DFT results

WMo$_{3}$S$_{8}$ in P$\bar{6}$m2 / optB88-vdW / calculated E$_{g}$^dir 1.578 eV
hcp Y in P63/mmc, -1.5% uniaxial strain along [11-20] / r2SCAN meta-GGA / lowest ω$_{opt}$(Γ) (< 0 if imaginary) 84.16 1/cm